Simulation summary

Formula & Space group & System & Theory & Remark & ΔE$_{f}$ [eV] \\
\hline
gamma-Cu$_{9}$Al$_{4}$ & - & V$_{Cu}^{0}$ center (site 4 of 6), supercell size: 52 atoms, chemical potential limit: Al-rich & HSE & doubtful: it includes the strain energy of another functional's geometry & 0.51 \\
HfSeH2 & R-3m & neutral Hf vacancy, 32-atom cell, from the pure elements & MACE-MPA-0+D3(BJ) (machine-learned potential) & - & 5.65 \\
ordered Cd$_{0.5}$Hg$_{0.5}$Se$_{0.5}$Te$_{0.5}$ & R3m & Hg$_{Cd}^{0}$ center, 28-site supercell, all Δμ = 0 relative to the elemental phases & r2SCAN+rVV10 & doubtful: it includes the strain energy of another functional's geometry & 0.78 \\
Pd3Pt5Si2Ge6 & Pm & neutral Pt vacancy (next to 4 Ge, 2 Pd, 2 Pt and 2 Si), 32-atom cell, from the pure elements & r²SCAN & - & 1.40 \\
In$_{2}$SnBr$_{2}$I$_{2}$ & P$\bar{1}$ & Br$_{I}^{0}$ center, 35-site supercell, all Δμ = 0 relative to the elemental phases & GGA-PBEsol & - & -0.30 \\
G-phase Ti$_{6}$Ni$_{7}$Al$_{16}$ & - & V$_{Al}^{0}$ center (12-fold site), 29-site supercell, all Δμ = 0 relative to the elemental phases & PET-OMat-S (machine-learned potential) & - & 2.18 \\
ordered CoGe$_{0.5}$Si$_{0.5}$ & R3 & V$_{Ge}^{0}$ center (site 2 of 2), 32-site supercell, all Δμ = 0 relative to the elemental phases & r2SCAN+rVV10 & doubtful: the cells may be in different spin or electronic states, so their differences needn't come from the stated change & 0.91 \\
HgZn$_{2}$S$_{2}$Te & P3m1 & V$_{Hg}^{0}$ center, 24-site supercell, all Δμ = 0 relative to the elemental phases & r²SCAN & doubtful & 1.85 \\
La2GeS5 & Pbam & neutral S interstitial, 32-atom cell, from the pure elements & MACE-MPA-0 (machine-learned potential) & - & 0.97 \\
Hf$_{6}$C$_{5}$ & R$\bar{3}$m & V$_{Hf}^{0}$ center (site 1 of 3), supercell size: 33 atoms, chemical potential limit: C-rich & r²SCAN & - & 1.20 \\
ordered Zr$_{0.5}$Ti$_{0.5}$SeTe & - & V$_{Se}^{0}$ center in a sheet, 36-site supercell, all Δμ = 0 relative to the elemental phases & r²SCAN & - & 2.54 \\
Zn7S3Te4 & Imm2 & neutral S vacancy (site 1 of 2), 28-atom cell, from the pure elements & HSE & - & 3.71 \\
ordered Si$_{0.5}$Ge$_{0.25}$Sn$_{0.25}$ & I2$_{1}$2$_{1}$2$_{1}$ & Ge$_{Si}^{0}$ center (next to 2 Ge and 2 Si), 32-site supercell, all Δμ = 0 relative to the elemental phases & HSE & doubtful: it includes the strain energy of another functional's geometry & -0.05 \\
Ir2Al3 & P-3m1 & neutral Ir vacancy, 45-atom cell, Al-rich & SevenNet-0 (machine-learned potential) & - & -0.34 \\
ScVPd$_{14}$ & P4/mmm & Vac$_{Pd}^{0}$ center (site 1 of 5), 32-site supercell, all Δμ = 0 relative to the elemental phases & MACE-MPA-0 (machine-learned potential) & - & 1.26 \\
Cs$_{2}$BiF$_{6}$ & P$\bar{3}$m1 & V$_{Cs}^{0}$ center, 27-site supercell, all Δμ = 0 relative to the elemental phases & MS0 & doubtful: it includes the strain energy of another functional's geometry & 4.96 \\